Calculated properties

Task: estimate the DFT-r2SCAN result for CsScSe2 in R-3m.
Answer: formation enthalpy -1.8 eV atom⁻¹

Task: estimate the HSE06+D3 result for F3P in Pa-3, cubic.
Answer: formation enthalpy -2.4 eV atom⁻¹

In the lab, Mg2Hg (phase not stated) shows a formation enthalpy of -79.9 kJ/mol (298 K, Knudsen effusion mass spectrometry).
Q: What does DFT-r2SCAN give for intermetallic Mg2Hg in I4/mmm, tetragonal?
A: The formation enthalpy is -0.2 eV atom⁻¹.

Q: What does r2SCAN+rVV10 give for Ba3Ti3O6(BO3)2 in P-62m?
A: The formation enthalpy is -3.3 eV atom⁻¹.

Q: What does r2SCAN+rVV10 give for Mg4Cu3ZnGe4 in P-43m?
A: The formation enthalpy is -0.1 eV atom⁻¹.

Task: estimate the DFT-r2SCAN result for palladium arsenide (PdAs) in P63/mmc, hexagonal.
Answer: formation enthalpy -0.3 eV atom⁻¹

Q: What does DFT-r2SCAN give for TiNiSi in F-43m?
A: The formation enthalpy is -0.8 eV atom⁻¹.

Task: estimate the r2SCAN+rVV10 result for Rb3Ag2GaS4 in P21/c.
Answer: formation enthalpy -1.0 eV atom⁻¹

Task: estimate the r2SCAN+rVV10 result for intermetallic Ag2HgZn2 in I4/mmm, tetragonal.
Answer: formation enthalpy 0.0 eV atom⁻¹

Task: estimate the DFT-r2SCAN result for lithium hafnium nitride (LiHf3N4) in Pm-3m, cubic.
Answer: formation enthalpy -1.8 eV atom⁻¹

Experiment gives MnO3Ti (pyrophanite, R-3) a formation enthalpy of -1358.6 kJ/mol (298.15 K).
Task: estimate the r2SCAN+U result for perovskite MnO3Ti.
Answer: formation enthalpy -2.8 eV atom⁻¹

Task: estimate the DFT-r2SCAN result for lutetium chromium thorium oxide (Lu2CrTh3O12) in Cmme, orthorhombic.
Answer: formation enthalpy -3.6 eV atom⁻¹

Task: estimate the r2SCAN+rVV10 result for intermetallic MgBi2 in R-3m, rhombohedral.
Answer: formation enthalpy -0.1 eV atom⁻¹

Q: What does DFT-r2SCAN give for intermetallic YMnGa in P-62m, hexagonal?
A: The formation enthalpy is -0.5 eV atom⁻¹.

Q: What does DFT-r2SCAN give for N7Si2Ti4 in R-3m, rhombohedral?
A: The formation enthalpy is -1.6 eV atom⁻¹.

Task: estimate the r2SCAN+rVV10 result for TaSb2 in C2/m.
Answer: formation enthalpy -0.2 eV atom⁻¹

Experiment gives BP (cubic, F-43m) a formation enthalpy of -115.5 kJ/mol (298 K).
Task: estimate the r2SCAN+rVV10 result for BP in P63mc.
Answer: formation enthalpy -0.5 eV atom⁻¹

Task: estimate the r2SCAN+U result for magnesium cobalt chromium oxide (MgCoCrO4) in Imma, orthorhombic.
Answer: formation enthalpy -2.2 eV atom⁻¹

Task: estimate the r2SCAN+U result for barium lanthanum titanium oxide (Ba3LaTi4O12) in Im-3m, cubic.
Answer: formation enthalpy -3.5 eV atom⁻¹

Q: What does DFT-r2SCAN give for thallium antimonide (TlSb) in Fm-3m, cubic?
A: The formation enthalpy is 0.2 eV atom⁻¹.

Task: estimate the r2SCAN+rVV10 result for potassium indium sulfide (KInS2) in R-3m, rhombohedral.
Answer: formation enthalpy -1.2 eV atom⁻¹

Task: estimate the DFT-r2SCAN result for SnSb4As3 in P-3m1.
Answer: formation enthalpy 0.0 eV atom⁻¹

Task: estimate the DFT-r2SCAN result for V5Si2N8 in P-6m2.
Answer: formation enthalpy -1.2 eV atom⁻¹

Task: estimate the DFT-r2SCAN result for spinel CaS4Y2.
Answer: formation enthalpy -2.4 eV atom⁻¹

Q: What does HSE06+D3 give for zinc gallium selenide (ZnGa4Se5) in P-3m1, trigonal?
A: The formation enthalpy is -0.7 eV atom⁻¹.

Q: What does DFT-r2SCAN give for Ag2S4SiZn in Pc, monoclinic?
A: The formation enthalpy is -0.6 eV atom⁻¹.

Q: What does r2SCAN+rVV10 give for rhodium tantalum oxide (RhTa9O24) in P1, triclinic?
A: The formation enthalpy is -3.0 eV atom⁻¹.

Q: What does vdW-DF-cx give for YSbO3 in R-3?
A: The formation enthalpy is -2.5 eV atom⁻¹.

Q: What does DFT-r2SCAN give for intermetallic La6YCd in P-6, hexagonal?
A: The formation enthalpy is -0.1 eV atom⁻¹.

Task: estimate the vdW-DF3-opt2 result for barium aluminum germanide (Ba3Al2Ge3) in P-62m, hexagonal.
Answer: formation enthalpy -0.5 eV atom⁻¹

Task: estimate the DFT-r2SCAN result for titanium molybdenum silicide (TiMoSi4) in Cccm, orthorhombic.
Answer: formation enthalpy -0.4 eV atom⁻¹

Task: estimate the DFT-r2SCAN result for AlIrO4 in I41md.
Answer: formation enthalpy -1.9 eV atom⁻¹